| Crystal | Symmetry | Case | Theory | Remark | Result |
|---|---|---|---|---|---|
| ordered HgS0.25Se0.75 | Pmm2, no. 25 | neutral mercury vacancy defect (next to 1 S and 3 Se), 32-atom cell, from the pure elements | DFT (PBEsol) | doubtful | formation enthalpy 1.84 eV |
| Mo3Ta | P4/nmm, no. 129 | - | r2SCAN meta-GGA | - | cell volume per atom 16.2 Å³ per atom |